DFT results

compound, space group, system, method, remark, net spin magnetisation per cell [Bohr magnetons], maximum atom-resolved spin moment [Bohr magnetons]
orthorhombic ordered InP0.5As0.25Sb0.25, Pmm2, "O substituting for P (OP) (site 3 of 3), 1 in 8", GGA-PBEsol, "doubtful: the moment doesn't fit the electron count, so bands are partly filled on this k-mesh", 0.550, 0.022